DFT results

[r²SCAN+rVV10] Ba2Rh2Sb in C2/c: bare plasma frequency ωpl = 1.51 eV, root-mean-square Fermi velocity = 3.59 ×10⁵ m/s, product of electrical resistivity ρ and carrier mean free path λ = 84.2 ×10⁻¹⁶ Ω m², smallest intraband plasma frequency = 1.21 eV, largest intraband plasma frequency = 1.90 eV, product of resistivity and electron mean free path along the most favourable axis = 57.8 ×10⁻¹⁶ Ω m²
[r²SCAN] NbInBa₄O₈ in Cmmm: C11 = 184 GPa, C12 = 75.0 GPa, C13 = 65.2 GPa, C22 = 189 GPa, C23 = 76.0 GPa, C33 = 184 GPa